| Compound | Space group | Case | Functional | Remark | Result |
|---|---|---|---|---|---|
| TiPd3Si3Ge | Pm, #6 | - | PET-OMAD-S (machine-learned potential) | - | bulk modulus B0 143 GPa |
| MnBi2Te4 | - | sheet | r2SCAN | - | largest local spin magnetic moment μ_spin 4.396 μ_B |
| Sb2SeTe2 | R3m, #160 | sheet, thickness of 2 layers | PBE+D3(BJ) | - | cleaving energy 0.5 J m⁻² |
| IrCoNiSi6(11-20) slab | P3m1, #156 | 5.8 Å slab | LDA | - | workfunction 4.9 eV |
| Ni2MnGa(100) slab | I4/mmm, #139 | 7.5 Å slab | LDA | doubtful: it includes the strain energy of another functional's geometry | γ_surf 2.3 J m⁻² |
| CdInAlS4 | - | V_S^{0} center (next to 3 Cd and 1 In) in a sheet, 28-atom supercell | r2SCAN+D4 | doubtful | electron affinity χ 3.7 eV |
| TiSnSe4 | P2/m, #10 | sheet, 1-layer slab | PBE+D3(BJ) | - | density of states within about 0.2 eV of the Fermi energy 0.209 states/eV per atom |
| Ga3AsSb2(010) slab | Imm2, #44 | 19.0 Å slab | PBE | doubtful: it includes the strain energy of another functional's geometry | γ_surf 0.4 J m⁻² |